Simulation summary

unmodified platinum (111), ordered monolayer of the phosphonic acid C18H39O3P (R-PO(OH)2 → RPO3H* + ½ H2, R = octadecyl), 5 molecules per nm², 1 per cell | BEEF-vdW on rev-vdW-DF2 geometries (remark: not checked against measurements) | work function of the uncoated surface: 5.92 eV
unmodified silver (111), ordered monolayer of the sulfonic acid C12H26O3S (R-SO3H → RSO3* + ½ H2, R = dodecyl), 3.97 molecules per nm², 2 per cell | optB88-vdW on rev-vdW-DF2 geometries (remark: not checked against measurements; noisy by about 0.05 eV) | work function of the uncoated surface: 4.81 eV
unmodified aluminum (111), ordered monolayer of the phosphonic acid C10H6F17O3P (R-PO(OH)2 → RPO3* + H2, R = 1H,1H,2H,2H-perfluorodecyl), 3.63 molecules per nm², 1 per cell | BEEF-vdW on rev-vdW-DF2 geometries (remark: not checked against measurements) | work function of the uncoated surface: 4.29 eV
unmodified iridium (111), ordered monolayer of the phosphonic acid C12H11O3P (R-PO(OH)2 → RPO3H* + ½ H2, R = biphenyl-4-yl), 5.24 molecules per nm², 2 per cell | rev-vdW-DF2 (remark: not checked against measurements) | work function of the uncoated surface: 5.78 eV